compound	case	theory	remark	quadrupole coupling C_Q of ¹⁷O [MHz]
a-InGaZnO<sub>4</sub> (low density, 5.24 g/cc)	O atom (bonded to 2 In and 2 Zn; 3.96 Å from the defect) at an O vacancy (charge 0; the missing O was bonded to 2 In and 2 Zn; nearest metals In at 1.5 Å, Zn at 2.3 Å, In at 2.3 Å, Zn at 3.3 Å and Ga at 3.4 Å)	HSE06 on r²SCAN geometries	such values missed their lab check; a learned potential made the glass	4.57